| crystal | space group | system | theory | remark | resistivity ρ at 300 K [μΩ cm] | experimental value |
|---|---|---|---|---|---|---|
| Ag₅AuIn₂ | I4/mmm, #139 | - | r2SCAN meta-GGA | - | 7 | - |
| Sr₂ZrAlO₆ | Fm-3m, #225 | - | r2SCAN meta-GGA | - | 34 | - |
| TiMo₂SiC₂ | P6₃/mmc, #194 | - | DFT (PBEsol) | - | 71 | - |
| Zr₅TaC₂N₄ | P-6m2, #187 | - | r2SCAN meta-GGA | - | 27 | - |
| BaIrRhC₂ | I-4m2, #119 | - | DFT (PBEsol) | - | 27 | - |
| ZrTaVSi₆ | P2, #3 | - | DFT (PBEsol) | - | 18 | - |
| SrRuRhAs₂ | I-4m2, #119 | - | r2SCAN meta-GGA | - | 43 | - |
| TaWMoC₃ | R3, #146 | - | DFT (PBEsol) | - | 19 | - |
| Ta₄GeC₂P | P-6m2, #187 | - | DFT (PBEsol) | - | 21 | - |
| Ta₃Ru | Immm, #71 | - | r2SCAN meta-GGA | - | 11 | - |
| Ag₃Al₅ | P-6m2, #187 | - | DFT (PBEsol) | - | 10 | - |
| Pt₂CuAu | I4/mmm, #139 | - | DFT (PBEsol) | - | 10 | - |
| AuIn₂ | P4/mmm, #123 | on the lattice of PdIn2 | r2SCAN meta-GGA | - | 12 | unstrained AuIn2 (Fm-3m): resistivity = 6.3 μΩ cm (273 K) |
| Ga3NAs2 | P3m1 | at 3 GPa | DFT (PBEsol) | doubtful | 77 | - |
| CaLaZn | I4mm | - | DFT (PBEsol) | - | 65 | - |
| Hf₂Ta₂Al₃ | P6/mmm, #191 | - | r2SCAN meta-GGA | doubtful: two programs disagree under PBEsol | 40 | - |